{"compound": "PtAl", "space_group": "P213, no. 198", "system": "isolated 1.22 nm thick (100) slab, 10 atomic layers, Al/Pt termination on both surfaces, each cut 0.92 Å above the next Al/Pt layer, ordered Cl adlayer on the top surface at 4.2 atoms/nm², T = 300 K, transport along the higher-conductance in-plane <100> direction, projected onto atomic spheres", "method": "r2SCAN", "proportion of the total ballistic conductance G_bal on the Al and Pt atoms of plane 6 from the top [%]": 7.6, "proportion of the total ballistic conductance G_bal on the Al and Pt atoms of plane 7 from the top [%]": 8.9, "proportion of the total ballistic conductance G_bal on the Al and Pt atoms of plane 8 from the top [%]": 7.7, "proportion of the total ballistic conductance G_bal on the Al and Pt atoms of plane 9 from the top [%]": 12.2, "proportion of the total ballistic conductance G_bal on the Al and Pt atoms of plane 10 from the top [%]": 11.7}
{"compound": "ruthenium monosilicide (RuSi)", "space_group": "Pm-3m, no. 221", "system": "isolated 3.06 nm thick (100) slab, 21 atomic layers, Si-terminated on both sides, T = 300 K, transport along [010], projected onto atomic spheres", "method": "r2SCAN", "fraction of the ballistic conductance carried by layer 7 from the top (Si) [%]": 1.9, "fraction of the ballistic conductance carried by layer 8 from the top (Ru) [%]": 4.2, "fraction of the ballistic conductance carried by layer 9 from the top (Si) [%]": 2.0, "fraction of the ballistic conductance carried by layer 10 from the top (Ru) [%]": 4.2, "fraction of the ballistic conductance carried by layer 11 from the top (Si) [%]": 1.8}
{"compound": "WC", "space_group": "P-6m2", "system": "free-standing 0.71 nm thick (0001) film, 5 atomic layers, both faces W-terminated, with 6.8 Cl atoms/nm² adsorbed in an ordered layer on the top face, 300 K, current along [11-20], by projection on atomic spheres", "method": "r2SCAN", "remark": "the adsorbed atoms are so close that they probably repel and overlap", "G_ads/G_total (ballistic, adsorbed Cl) [%]": 1.8, "fraction of the ballistic conductance carried by layer 1 from the top (W) [%]": 34.7, "fraction of the ballistic conductance carried by layer 2 from the top (C) [%]": 1.8, "fraction of the ballistic conductance carried by layer 3 from the top (W) [%]": 20.1, "fraction of the ballistic conductance carried by layer 4 from the top (C) [%]": 3.7, "fraction of the ballistic conductance carried by layer 5 from the top (W) [%]": 37.8}
{"compound": "ditantalum silicide (Ta2Si)", "space_group": "I4/mcm, no. 140", "system": "isolated 1.76 nm thick (101) slab, 27 atomic planes, both surfaces ending in Ta 0.34 Å above the adjacent Si plane as cut, current in the [1-1-1] direction at 300 K, from atomic-sphere projections", "method": "r2SCAN", "fraction of the ballistic conductance carried by layer 19 from the top (Ta) [%]": 5.0, "fraction of the ballistic conductance carried by layer 20 from the top (Si) [%]": 0.2, "fraction of the ballistic conductance carried by layer 21 from the top (Ta) [%]": 4.6, "fraction of the ballistic conductance carried by layer 22 from the top (Ta) [%]": 5.2, "fraction of the ballistic conductance carried by layer 23 from the top (Si) [%]": 0.3, "fraction of the ballistic conductance carried by layer 24 from the top (Ta) [%]": 5.0}
{"compound": "AuAl2", "space_group": "Fm-3m", "system": "free-standing 1.04 nm thick (111) film, 9 atomic layers, both faces Al-terminated and cut 0.87 Å above the next Au layer, 300 K, current along [10-1], by projection on atomic spheres", "method": "r2SCAN", "fraction of the ballistic conductance carried by layer 1 from the top (Al) [%]": 8.3, "fraction of the ballistic conductance carried by layer 2 from the top (Au) [%]": 19.7, "fraction of the ballistic conductance carried by layer 3 from the top (Al) [%]": 5.4, "fraction of the ballistic conductance carried by layer 4 from the top (Al) [%]": 6.3, "fraction of the ballistic conductance carried by layer 5 from the top (Au) [%]": 20.8}
{"compound": "iridium monosilicide (IrSi)", "space_group": "Pnma, no. 62", "system": "free-standing [100] NW (diameter 0.81 nm), 20 atoms/cell, cell formula Ir10Si10, 300 K, I ∥ wire axis, site-projected within atomic spheres", "method": "r2SCAN", "remark": "partly reconstructed from the ideal cut; gapped, so only thermal carriers conduct and the value is very unsure", "ballistic conductance fraction at undercoordinated sites [%]": 88.0}
{"compound": "Pd2Al3", "space_group": "P-3m1, no. 164", "system": "isolated 3.1 nm thick (0001) slab, 30 atomic planes, both surfaces ending in Al 1.02 Å above the adjacent Pd plane as cut, current in the [11-20] direction at 300 K, from atomic-sphere projections", "method": "r2SCAN", "fraction of the ballistic conductance carried by layer 7 from the top (Pd) [%]": 6.7, "fraction of the ballistic conductance carried by layer 8 from the top (Al) [%]": 1.3, "fraction of the ballistic conductance carried by layer 9 from the top (Pd) [%]": 6.7, "fraction of the ballistic conductance carried by layer 10 from the top (Al) [%]": 1.3, "fraction of the ballistic conductance carried by layer 11 from the top (Al) [%]": 1.2, "fraction of the ballistic conductance carried by layer 12 from the top (Pd) [%]": 6.5}
{"compound": "OsSi", "space_group": "Pm-3m", "system": "free-standing 0.62 nm thick (110) film, 3 atomic layers, 300 K, current along [001], by projection on atomic spheres", "method": "r2SCAN", "proportion of the total ballistic conductance G_bal on the Os and Si atoms of plane 1 from the top [%]": 39.7, "proportion of the total ballistic conductance G_bal on the Os and Si atoms of plane 2 from the top [%]": 20.7}
{"compound": "MoP", "space_group": "P-6m2", "system": "free-standing 3.02 nm thick (0001) film, 19 atomic layers, both faces Mo-terminated, with 5.5 H atoms/nm² adsorbed in an ordered layer on the top face, 300 K, current along [11-20], by projection on atomic spheres", "method": "r2SCAN", "G_ads/G_total (ballistic, adsorbed H) [%]": 0.1, "fraction of the ballistic conductance carried by layer 1 from the top (Mo) [%]": 13.1, "fraction of the ballistic conductance carried by layer 2 from the top (P) [%]": 0.6, "fraction of the ballistic conductance carried by layer 3 from the top (Mo) [%]": 9.9, "fraction of the ballistic conductance carried by layer 4 from the top (P) [%]": 0.6, "fraction of the ballistic conductance carried by layer 5 from the top (Mo) [%]": 8.3}
{"compound": "rhodium (Rh)", "space_group": "Fm-3m, no. 225", "system": "isolated 1.14 nm thick (100) slab, 6 atomic planes, ordered array of 6.9 Cl adatoms per nm² on the upper surface, at 300 K, current flow in the [011] direction, resolved by projecting onto atom-centered spheres", "method": "r2SCAN", "remark": "magnetic here, unlike the bulk, perhaps spuriously; functionals differ widely on its moments", "G_ads/G_total (ballistic, adsorbed Cl) [%]": 1.3, "G_layer/G_total (ballistic, layer 1 from the top) [%]": 17.1, "G_layer/G_total (ballistic, layer 2 from the top) [%]": 16.7, "G_layer/G_total (ballistic, layer 3 from the top) [%]": 14.8, "G_layer/G_total (ballistic, layer 4 from the top) [%]": 15.2, "G_layer/G_total (ballistic, layer 5 from the top) [%]": 17.3}
{"compound": "palladium silicide (Pd2Si)", "space_group": "P-62m, no. 189", "system": "free-standing [0001] NW (diameter 1.24 nm), 30 atoms/cell, cell formula Pd20Si10, 300 K, I ∥ wire axis, site-projected within atomic spheres", "method": "r2SCAN", "ballistic conductance fraction at undercoordinated sites [%]": 65.0}